First-principles data

## uncovered β-Ga$_{2}$O$_{3}$ (010) surface, ordered monolayer of the alcohol C4H10O (R-OH → RO* + H*, R = butyl, H* on a surface anion), 1-molecule cell, 1.46 molecules/nm²
rev-vdW-DF2 results
remark: includes a rearrangement of the surface
n(gauche) for the tail bonds: 0 per cell
mean count of surface attachment bonds: 1 per molecule
bond length between the molecule's anchoring O atom and the substrate Ga: 1.83 Å

## bare (111)-oriented aluminum surface, ordered monolayer of the alcohol C10H5F17O (R-OH → RO* + ½ H2, R = 1H,1H,2H,2H-perfluorodecyl), 1-molecule cell, 2.42 molecules/nm²
rev-vdW-DF2 results
n(gauche) for the tail bonds: 0 per cell
mean count of surface attachment bonds: 2 per molecule
average adsorbate–substrate bond length d(O–Al): 1.95 Å